Q: What does HLE16 give for the (10-10) surface of ScAl5N6 (P31m) (9.6 Å film)?
A: The EA is 3.01 eV.

Q: What does r2SCAN+D3(BJ) give for monoclinic La₂Ag₂O₅(100) surface (C2/m, monoclinic) (slab thickness = 6.1 Å)?
A: The computed bandgap energy is 0.00 eV.

Q: What does HSE give for trigonal Ba₂Pt₄InSn(101̄0) surface (P3̄m1, trigonal) (slab thickness = 4.0 Å)?
A: The computed bandgap energy is 0.00 eV.

Q: What does EAM (force field) give for hexagonal Au₃Ag(112̄0) surface (P6̄m2, hexagonal) (slab thickness = 5.7 Å)?
A: The surface energy per unit area is 1.09 J/m^2.

Q: What does PET-OMat-S (machine-learned potential) give for orthorhombic Sc₃Ni₃Li₂ZnAl₃ (Imm2, orthorhombic)?
A: The bulk modulus K is 93 GPa.

Q: What does HSE give for cubic Rb₂ReI₆(111) surface (Fm3̄m, cubic) (slab thickness = 19.4 Å) (remark: not the ground state)?
A: The ionization potential (IP) is 6.10 eV.

Task: estimate the HSE result for rhombohedral Ag₄In(101̄1) surface (R3̄m, rhombohedral) (slab thickness = 5.1 Å).
Answer: computed bandgap energy 0.00 eV

Q: What does PET-MAD-S 1.6 (machine-learned potential) give for orthorhombic ordered Cd₀.₈Hg₀.₂S (Imm2, orthorhombic)?
A: The bulk modulus K is 59 GPa.

Q: What does HSE give for tetragonal BaMgAu(101) surface (P4/nmm, tetragonal) (slab thickness = 4.0 Å) (remark: doubtful)?
A: The DOS within ~0.2 eV of E_F is 0.430 states/eV per atom.

Q: What does r²SCAN give for YScS3 (Cmcm)?
A: The V/N is 20.7 Å³/atom.

Q: What does optB88-vdW give for a neutral cobalt-site vacancy in tetragonal TaCoAl₂ (P4/mmm, tetragonal) (32 atoms per supercell)?
A: The DOS within ~0.4 eV of E_F is 0.428 states/eV per atom.

Task: estimate the GGA-PBEsol result for orthorhombic GdCoPb₂Si (Fmm2, orthorhombic).
Answer: V/N 21.6 Å³/atom

Q: What does r²SCAN give for bromine at the sulfur position (next to 1 Ag, 1 In and 2 Sb) in orthorhombic AgInSbS₄ (Imma, orthorhombic) (1/16 substitution)?
A: The DOS within ~0.4 eV of E_F is 0.287 states/eV per atom.

Experimentally, undoped Sc2S3 (Fddd) has a band gap of 2.8 eV.
Q: What does B1WC give for nickel at the scandium position (site 2 of 2) in orthorhombic scandium sesquisulfide (Fddd, orthorhombic) (1/16 substitution) (remark: doubtful)?
A: The computed max. energy gap near E_F is 0.731 eV.

Task: estimate the GAM result for CoNi2 (C2/c).
Answer: net magnetic moment μ 1.06 μ_B/atom

Task: estimate the r²SCAN result for a thin (100)-oriented layer of Rh₆CoPt₂ (slab thickness of about 11 Å, indexed in the ordered cell, Rh atoms nearest the surface replaced with Cu) (remark: doubtful).
Answer: work function Φ 4.68 eV